Relaxed structures from a DFT study of Zr on Si's site next to interstitial O in SiO2 (P3221)

They can include metastable forms and reference structures, such as a clean host or a free molecule. Learned potentials proposed many of the starting structures, and made any amorphous part.

A periodic cell (O97Si47Zr, charge -1, net moment 1 μB), relaxed in r2SCAN:
145
Lattice="-12.2978 4.2601 0 -2.4596 -12.7802 0 7.3787 4.2601 10.8319" pbc="T T T"
Si -6.027 -10.53 0.006
Si -3.656 -6.237 0.006
Si -13.537 -6.096 0.114
Si -8.452 2.254 0.072
O -4.565 -10.222 0.619
O -12.009 -5.962 0.63
O -9.567 -1.788 0.625
O -4.594 -1.798 0.641
O -11.97 2.496 0.644
O -7.106 -6.02 0.655
O -2.207 -6.006 0.668
O -6.963 2.406 0.678
O -12.041 -2.486 1.148
O -7.083 -2.483 1.135
O -9.569 -6.766 1.152
O -4.657 -6.777 1.156
O -2.129 -2.501 1.174
O -9.477 1.697 1.209
O -4.504 1.703 1.205
O -2.121 -10.786 1.402
Si -11.024 -6.503 1.794
Si -6.106 -6.519 1.822
Si -1.194 -6.519 1.815
Si -8.546 -2.267 1.78
Si -3.588 -2.263 1.818
Si -5.98 1.89 1.828
Si -10.952 1.971 1.791
Si -3.651 -10.672 1.875
O -9.037 -3.659 2.424
O -6.521 0.498 2.439
O -11.504 0.584 2.406
O -1.716 0.696 2.436
O -11.564 -7.871 2.452
O -6.644 -7.891 2.474
O -1.736 -7.887 2.479
O -4.126 -3.622 2.492
O -8.49 -1.148 2.948
O -10.935 -5.384 2.961
O -6.012 -5.371 2.951
O -1.092 -5.405 2.982
O 1.388 -1.175 2.969
O -3.519 -1.123 2.964
O -5.949 2.982 3.004
O -3.705 -9.57 3.054
Si -7.573 -8.569 3.618
Si -9.943 -4.289 3.607
Si -0.129 -4.268 3.59
Si -5.089 -4.244 3.638
Si -7.533 -0.019 3.589
Si -2.598 0.03 3.613
Si -10.004 4.252 3.617
Si -2.673 -8.482 3.66
O -8.675 -7.519 4.155
O -1.037 -3.099 4.225
O -8.439 1.175 4.186
O -3.574 -7.333 4.318
O -10.836 -3.131 4.291
O -6.038 -3.101 4.276
O -3.543 1.12 4.325
O 1.338 1.107 4.285
O -8.984 -4.96 4.712
O 0.822 -4.88 4.744
O -1.574 -0.576 4.705
O -1.71 -9.156 4.771
O -4.163 -4.85 4.804
O -6.654 -0.61 4.801
O -9.056 3.642 4.778
O -4.162 3.623 4.78
Si -8.52 -6.393 5.32
Si 1.349 -6.246 5.422
Si -6.069 -1.968 5.432
Si -1.079 -1.957 5.366
Si -8.514 2.253 5.392
Si 1.285 2.251 5.424
Si -3.679 -6.226 5.495
Si -3.637 2.27 5.464
O -6.986 -6.42 5.738
O 0.379 -1.754 6.022
O -4.58 -1.665 5.973
O -2.188 -5.993 6.089
O -9.506 -1.695 6.086
O -7.066 2.485 6.058
O -2.177 2.532 6.103
O 2.752 2.491 6.051
O -2.09 -2.396 6.531
O -7.063 6.024 6.546
O 0.305 -6.734 6.554
O 2.794 -2.547 6.556
O -7.037 -2.431 6.648
O -4.63 1.755 6.635
O 0.289 1.767 6.6
O -4.666 -6.715 6.654
Si -3.581 -2.232 7.121
Si -6.217 -6.633 7.238
Si -1.155 -6.514 7.209
Si 1.344 -2.279 7.208
Si 3.786 1.999 7.197
Si -8.518 -2.217 7.262
Si -6.106 1.962 7.254
Si -1.165 2.021 7.253
O -4.098 -3.648 7.625
O -4.425 4.672 7.607
O -1.65 -7.918 7.831
O 3.2 -7.86 7.835
O -6.816 -5.161 7.779
O -6.638 0.554 7.841
O 0.794 -3.648 7.862
O -1.693 0.632 7.877
O 3.265 0.618 7.858
O -3.549 -1.166 8.346
O -1.066 -5.42 8.393
O 1.413 -1.156 8.368
O -1.063 3.125 8.426
O 3.849 3.112 8.367
O 3.812 -5.402 8.471
O -6.119 2.992 8.499
O -3.221 6.349 8.939
Si 2.337 -8.534 9.014
Zr -5.316 -4.392 8.975
Si -0.138 -4.273 9.032
Si -2.635 -0.023 9.016
Si 2.318 0.01 9.016
Si -5.128 4.193 8.971
Si -0.099 4.271 9.033
Si -7.565 0.043 9.065
O 3.774 -3.041 9.62
O 1.362 1.147 9.641
O 1.409 -7.401 9.691
O -1.074 -3.129 9.668
O -3.591 1.089 9.678
O -6.02 5.342 9.682
O -0.973 5.415 9.721
O -6.342 -2.941 9.815
O -4.123 3.612 10.107
O 0.785 -4.9 10.202
O -1.69 -0.636 10.174
O 3.212 -0.574 10.229
O 0.869 3.649 10.169
O 5.74 3.606 10.159
O -6.651 -0.422 10.32
O -4.003 -4.832 10.401
Si -1.177 -2.014 10.831
Si -3.648 2.244 10.807
Si 6.253 2.224 10.819
Si 1.328 2.254 10.819
